Computed values

With RPBE//rev-vdW-DF2, we obtain for the elementary step cyclo[C(CH)CCCCHCH]* + O* -> cyclo[C(C)CCCCHCH]* + OH* on the Ru(10-15) surface (remark: not checked against measurements) a reaction energy (each species adsorbed separately) of 0.44 eV.